We ran r2SCAN meta-GGA on In3CuRh2La3 (No. 189) and found that its worst-axis ρ0λ is 34.4 ×10⁻¹⁶ Ω m². We ran r2SCAN meta-GGA on LaPt2CuZn (I-4m2) and found that its worst-axis ρ0λ is 18.5 ×10⁻¹⁶ Ω m². When SnPd2Ba2 (No. 43) is calculated with r2SCAN meta-GGA, the worst-axis ρ0λ is 474 ×10⁻¹⁶ Ω m². We ran r2SCAN meta-GGA on Au2EuSi2 (No. 139) and found that its worst-axis ρ0λ is 16.3 ×10⁻¹⁶ Ω m². We ran r2SCAN meta-GGA on Sn6Ru4Mg (No. 121) and found that its worst-axis ρ0λ is 90.1 ×10⁻¹⁶ Ω m². We ran r2SCAN meta-GGA on Zn3Nb2Y4C3 (No. 15) and found that its worst-axis ρ0λ is 50.7 ×10⁻¹⁶ Ω m². We ran r2SCAN meta-GGA on YSc2Cu2Ga2 (R-3m) and found that its worst-axis ρ0λ is 52.6 ×10⁻¹⁶ Ω m². We ran r2SCAN meta-GGA on Ir2RhLa5 (No. 63) and found that its worst-axis ρ0λ is 124 ×10⁻¹⁶ Ω m². When Ga5Au5Ba2 (No. 38) is calculated with r2SCAN meta-GGA, the worst-axis ρ0λ is 39.2 ×10⁻¹⁶ Ω m². We ran r2SCAN meta-GGA on Ir3Cr2V (No. 65) and found that its worst-axis ρ0λ is 17.2 ×10⁻¹⁶ Ω m². When InPt3Mg2La3 (No. 38) is calculated with r2SCAN meta-GGA, the worst-axis ρ0λ is 34.5 ×10⁻¹⁶ Ω m². We ran r2SCAN meta-GGA on Mg3Pd6Al (P21/m) and found that its worst-axis ρ0λ is 26.0 ×10⁻¹⁶ Ω m². We ran r2SCAN meta-GGA on FeTa4P (No. 124) and found that its worst-axis ρ0λ is 61.1 ×10⁻¹⁶ Ω m². When Bi2MoZr6 (No. 189) is calculated with r2SCAN meta-GGA, the worst-axis ρ0λ is 42.5 ×10⁻¹⁶ Ω m². When CuRh14Mg (No. 123) is calculated with r2SCAN meta-GGA, the worst-axis ρ0λ is 10.8 ×10⁻¹⁶ Ω m² and the spin polarization P of the electric current is 1 %. We ran r2SCAN meta-GGA on InRh2Nd2 (No. 127) and found that its worst-axis ρ0λ is 28.7 ×10⁻¹⁶ Ω m². When AuScSi (No. 186) is calculated with r2SCAN meta-GGA, the worst-axis ρ0λ is 156 ×10⁻¹⁶ Ω m². We ran r2SCAN meta-GGA on Ga2Ba3GeSi (No. 44) and found that its worst-axis ρ0λ is 341 ×10⁻¹⁶ Ω m². When NbRuRhO6 (No. 163) is calculated with r2SCAN meta-GGA, the worst-axis ρ0λ is 52.9 ×10⁻¹⁶ Ω m² and the spin polarization P of the electric current is -100 %. We ran r2SCAN meta-GGA on Au6Pt2Mn (No. 12) and found that its worst-axis ρ0λ is 17.2 ×10⁻¹⁶ Ω m². We ran r2SCAN meta-GGA on TiInMnS3 (No. 63) and found that its worst-axis ρ0λ is 154 ×10⁻¹⁶ Ω m². We ran r2SCAN meta-GGA on PdNi2Sc4 (No. 166) and found that its worst-axis ρ0λ is 13.6 ×10⁻¹⁶ Ω m² and its spin polarization P of the electric current is 10 %. We ran r2SCAN meta-GGA on GaNi6Sc2 (No. 12) and found that its worst-axis ρ0λ is 19.3 ×10⁻¹⁶ Ω m². When Zn2Li3 (No. 166) is calculated with r2SCAN meta-GGA, the worst-axis ρ0λ is 17.1 ×10⁻¹⁶ Ω m². We ran r2SCAN meta-GGA on ZnRu5V4 (No. 123) and found that its worst-axis ρ0λ is 65.2 ×10⁻¹⁶ Ω m² and its spin polarization P of the electric current is 14 %. We ran r2SCAN meta-GGA on Zn5CuY6 (No. 71) and found that its worst-axis ρ0λ is 15.2 ×10⁻¹⁶ Ω m². We ran r2SCAN meta-GGA on SnMnTi (No. 194) and found that its worst-axis ρ0λ is 17.6 ×10⁻¹⁶ Ω m² and its spin polarization P of the electric current is 34 %. When OsRuAcSi2 (No. 119) is calculated with r2SCAN meta-GGA, the worst-axis ρ0λ is 29.5 ×10⁻¹⁶ Ω m². When Sc4BiAsTe2 (P2/m) is calculated with r2SCAN meta-GGA, the worst-axis ρ0λ is 28.9 ×10⁻¹⁶ Ω m². We ran r2SCAN meta-GGA on ZnMg3Sr (No. 11) and found that its worst-axis ρ0λ is 22.5 ×10⁻¹⁶ Ω m². We ran r2SCAN meta-GGA on Bi3Pd5Ca2 (No. 36) and found that its worst-axis ρ0λ is 95.4 ×10⁻¹⁶ Ω m². When InAuAg2 (No. 139) is calculated with r2SCAN meta-GGA, the worst-axis ρ0λ is 12.0 ×10⁻¹⁶ Ω m².